Computed values

Compound & Symmetry & Case & Theory & Result \\
\hline
FrMgF3 & Pm-3m & - & DFT-HSE06 & theoretical band-gap energy 7.78 eV \\
rhombohedral K2Sn2O3 & R-3m & - & r²SCAN+rVV10 & theoretical band-gap energy 1.23 eV \\
ordered In1.5Al0.5O3 & R-3 & (21-34)-oriented surface & DFT-r2SCAN & E_vac − E_VBM 5.56 eV \\
La2 Sn1 Te1 & P4/mmm & - & DFT-r2SCAN & formation energy -1.43 eV per atom \\
Ba2PbTaO6 & R-3 & start: r²SCAN & G0W0@r²SCAN & quasiparticle renormalization factor Z at EF from G₀W₀ on top of r²SCAN 0.59; G0W0 band narrowing at the Fermi level (r2SCAN starting point) -6 %; occupied band width W_occ (G0W0 starting from r²SCAN) 1.03 eV \\
Al4 Ge3 Os4 & P-4c2 & - & DFT-r2SCAN & formation energy -0.32 eV per atom \\
Be7 N6 Si1 & R-3m & (0001)-oriented surface & DFT-r2SCAN & E_vac − E_VBM 5.51 eV \\
Ca1 Mg1 O18 Sn5 Sr3 Y2 & P21/m & - & DFT-HSE06 & net magnetic moment μ 0.00 μB/atom \\
ordered W0.5Mo0.5S2 & P-6m2 & temperature: 300 & Boltzmann equation in r²SCAN+rVV10 & direction-averaged lattice thermal conductivity κL at 300 K from dispersion-corrected r2SCAN 95.4 W m-1 K-1; r2SCAN BTE phonon thermal conductivity κph in the direction of poorest heat conduction at 300 K 1.75 W m-1 K-1; κL,max/κL,min at 300 K (r2SCAN, BTE) 81.27; ⟨Γ/ω⟩ (phonon BTE, r2SCAN, 300 K) 0.20 %; relative coherence contribution to the lattice thermal conductivity at 300 K (BTE, r2SCAN) 0.00 % \\
Li3Ni3TaO7 & R3 & - & r²SCAN+U & V/N 9.1 Å³/atom \\
B1 Nb1 O4 & I41/amd & temperature: 300 & DFT-r2SCAN & lattice contribution to the thermal conductivity at 300 K, maximized over direction (Boltzmann equation, r2SCAN functional) 46.24 W m-1 K-1; directionally averaged lattice thermal conductivity κl at 300 K for a monoisotopic composition (Peierls–Boltzmann equation, r2SCAN) 38.62 W m-1 K-1; 4-phonon to total scattering rate ratio for heat-carrying modes (phonon BTE, r2SCAN, 300 K) 2.3 %; MFP below which phonons contribute 50% of κ_lat at 300 K (r²SCAN, BTE) 108.6 nm; r2SCAN phonon thermal conductivity in the a direction at 300 K from Boltzmann transport theory 34.55 W m-1 K-1; component of the lattice thermal conductivity tensor along b at 300 K (DFT-r2SCAN, BTE) 34.55 W m-1 K-1 \\
Ge1 Nb1 Si5 W2 & I4mm & - & Meep, on r²SCAN & polarization extinction ratio (PER) of the wire grid at 365 nm 62.5 dB; optical transmission through the wire-grid polarizer (WGP) at 365 nm 57 % \\
Au1 Pd2 Zn1 & P4/mmm & - & DFT-r2SCAN & V/N 15.2 Å³/atom \\
KNaCu6S4 & R-3m & - & DFT-r2SCAN & net magnetic moment μ 0.00 μB/atom \\
Pa3 Rh1 Ru2 Sn3 & P-62m & - & DFT-r2SCAN & largest local moment 0.33 Bohr magnetons; magnetisation μ0M 0.07 T; unsigned degree of spin polarisation at EF 78 %; min(E_non-FM) − EFM 4 meV per magnetic atom \\
GaSbO4 & Cmmm & temperature: 300 & DFT-r2SCAN & lattice contribution to the thermal conductivity at 300 K, maximized over direction (Boltzmann equation, r2SCAN functional) 44.54 W m-1 K-1; directionally averaged lattice thermal conductivity κl at 300 K for a monoisotopic composition (Peierls–Boltzmann equation, r2SCAN) 33.48 W m-1 K-1; 4-phonon to total scattering rate ratio for heat-carrying modes (phonon BTE, r2SCAN, 300 K) 4.2 %; MFP below which phonons contribute 50% of κ_lat at 300 K (r²SCAN, BTE) 60.4 nm; r2SCAN phonon thermal conductivity in the a direction at 300 K from Boltzmann transport theory 18.82 W m-1 K-1; component of the lattice thermal conductivity tensor along b at 300 K (DFT-r2SCAN, BTE) 35.80 W m-1 K-1 \\
2H-WSe2 & - & - & r²SCAN+rVV10 with the gap of HSE06, with independent particles & thin-film extinction coefficient (k) at λ = 365 nm 1.82; film refractive index at 365 nm 3.83 \\
Sr3IrO6 & P21/c & (010) surface & DFT-r2SCAN & γ_surf 1.17 J m-2 \\
Ho1 S2 Tl1 & R-3m & - & r²SCAN+rVV10 & volumetric mass density 7.08 g/cm^3; formation energy ΔEcp relative to the most competing phases -41 meV/atom \\
As5 Ca1 Co4 Ge1 Na1 Ti2 W2 & Pm & - & Boltzmann equation in r²SCAN & relative coherence contribution to the lattice thermal conductivity at 300 K (BTE, r2SCAN) 2.65 %; ratio of the largest to the smallest principal lattice thermal conductivity at 300 K calculated with r2SCAN 4.7; smallest principal value of the lattice thermal conductivity tensor at 300 K calculated with the r²SCAN functional 2.33 W m-1 K-1; average frequency-normalised phonon broadening at 300 K at the r2SCAN level 0.7 %; average lattice thermal conductivity at 300 K from the Boltzmann transport equation with r2SCAN 7.84 W m-1 K-1 \\
SrGe3Si4 & R-3m & gap: HSE06, wavelength: 365, period: 100, width: 30, height: 150 & PBEsol, with independent particles & film refractive index at 365 nm 4.19; thin-film extinction coefficient (k) at λ = 365 nm 3.18 \\
ZnSn2O3 & Imm2 & - & HSE06 with spin-orbit coupling where it matters, at 300 K & electron density-of-states effective mass (HSE06) 0.84 m₀ \\
Cu2 O3 Sn1 & Cm & temperature: 300 & Boltzmann equation in PET-MAD, on a structure that the potential relaxed and DFT didn't & mean LTC at 300 K (phonon Boltzmann equation, machine-learned force field) 2.67 W m-1 K-1; largest principal value of the lattice thermal conductivity tensor at 300 K (machine learning interatomic potential, phonon BTE) 4.20 W m-1 K-1; κL along the lowest-κ direction at 300 K (MLIP, BTE) 1.54 W m-1 K-1; κL anisotropy (max/min) at 300 K from the phonon BTE with an ML potential 2.73; κL,avg (300 K, isotopically pure, BTE, MLIP) 2.68 W m-1 K-1; average phonon linewidth as a percentage of frequency at 300 K from a BTE calculation with a machine learning potential (MLP) 3.13 % \\
Sn(OH)I & P21/m & - & rev-vdW-DF2 & V/N 22.6 Å³/atom \\
rutile-type CrO2 & - & - & DFT-r2SCAN & red-green coordinate a* minus yellow-blue coordinate b* 10 \\
As1 Ge1 Li1 Mg1 Mn2 & P4mm & - & DFT-PBEsol & largest local moment 1.81 Bohr magnetons; magnetisation μ0M 0.00 T; unsigned degree of spin polarisation at EF 0.00 %; min(E_non-FM) − EFM -15 meV per magnetic atom \\
Ge5 P12 Se5 & P21/m & - & r²SCAN+rVV10 & theoretical smallest direct bandgap minus fundamental bandgap of an isolated layer 0.10 eV; IP of the freestanding monolayer 5.88 eV; vacuum potential step across an isolated monolayer 0.00 eV; theoretical Eg(monolayer) − Eg(bulk) 1.18 eV; isolated-layer net areal moment density m/A 0 μB per nm² \\
O8 W2 Zr1 & C2/c & (001)-oriented surface & DFT-r2SCAN & γ_surf 0.66 J m-2 \\
Ga2 Ge1 Te1 & P-4m2 & - & r²SCAN+rVV10 & net magnetic moment μ 0.00 μB/atom \\
Ir1 Os1 Re6 & P-3m1 & (10-10)-oriented surface & DFT-r2SCAN & γ_surf 3.08 J m-2 \\
AgGe2P3 & Cmc21 & (310) surface & DFT-r2SCAN & γ_surf 0.57 J m-2 \\
O4 Re1 Ti1 & P2/c & (22-1)-oriented surface & r²SCAN+rVV10 & γ_surf 1.61 J m-2 \\